1. an O vacancy with added 2 H near the interface of SiO2 on Si(001) (model 2), 0.2 Å into the amorphous SiO2 from interface 1: DFT-r2SCAN (remark: one site in one model; shallow levels aren't counted) stable charge across the gap of Si 0.00 e
2. B on Si's site with added H near the interface of Si3N4 on Si(001), 0.7 Å into the Si from interface 1: DFT-r2SCAN (remark: one site in one model; shallow levels aren't counted; includes a wider rearrangement of the stack) stable charge across the gap of Si 0.00 e